Task: estimate the r2SCAN result for Fe$_{2}$Ni$_{7}$ (P$\bar{6}$2m, no. 189).
Answer: bulk modulus B$_{0}$ 208 GPa

Q: What does r2SCAN give for Mg$_{15}$Zn (P$\bar{6}$m2, no. 187)?
A: The bulk modulus B$_{0}$ is 41 GPa.